Simulation summary

When Si–O bond scission in aqueous Si(OH)F2-OSiH3, a molecular model of SiO2, by H2O with the aid of HF (3 further explicit waters, etchant at 1 mol/L, associative path) is calculated with DLPNO-CCSD(T)/CBS//B3LYP-D4 plus ωB97M-V/SMD solvation (remark: this method missed its lab check; the change with temperature is unreliable), the log10 of the Eyring rate per bond in s⁻¹ (80 °C, 1 mol/L of etchant) is 1.4.